low-density amorphous InGaZnO4 (5.24 g/cm³), O atom (bonded to 3 In and 1 Ga; to 2 In and 1 Ga without the defect; 3.25 Å from the defect) at an O vacancy (charge +2; the missing O was bonded to 1 In, 1 Ga and 1 Zn; nearest metals In at 2.2 Å, Zn at 2.7 Å, Ga at 2.8 Å, Zn at 3.0 Å and Zn at 3.2 Å); LAK on r2SCAN geometries (remark: such values missed their lab check; a learned potential made the glass); ¹⁷O C_Q 1.40 MHz
amorphous SiO2 with 4.1 Si-CH3 groups/nm², Cl atom (bonded to Si of the surface) of reacted ZrCl4 (split into Cl3Zr (on O) and Cl (on Si)), adsorbate coverage of 0.69 per nm²; r2SCAN ΔSCF on r2SCAN+rVV10 geometries (remark: its lab check passed, but had no case like this; one small patch, and a learned potential made the glass; other products may be lower); Cl 2p3/2 binding energy (referenced to the vacuum level of the adsorbate-free surface, calibrated to one measured line) 204.70 eV